Computed values

CoPtPd (P3m1) was studied in PET-OMat-S (machine-learned potential), where its lowest optical phonon at the zone centre (negative if imaginary) equals 73.60 cm⁻¹.
Within PET-OMAD-S (machine-learned potential), tetragonal ordered Sn1.5Ge0.5C (I-4m2) (-1% axial strain in the [110] direction) is found to have a volume of 19 Å³ per atom.
cubic double perovskite strontium chromium rhenium oxide (-2.4% (111) biaxial strain) was studied in SevenNet-0 (machine-learned potential), where its energy relative to the unstrained cell equals 10.28 meV/atom and its mean in-plane stress, positive in tension equals -5.678 GPa.
Within DFT (PBE), rhombohedral ScLiF4 (R-3m) is found to have a formation energy of -3.5 eV per atom.